At the HSE06 on r2SCAN geometries level, an O atom (bonded to 2 In and 2 Zn; 3.44 Å from the defect) at interstitial H (charge -1; as a hydroxyl; nearest metals Zn at 2.4 Å, Zn at 2.4 Å, Zn at 2.5 Å, In at 2.7 Å and Ga at 2.8 Å) in amorphous InGaZnO₄ (remark: such values missed their lab check; a learned potential made the glass; metals trap two of the electrons, and in HSE06 such forms are almost never as stable as charge +1; includes a lasting rearrangement of the glass) shows a quadrupole coupling C_Q of ¹⁷O of 1.14 MHz.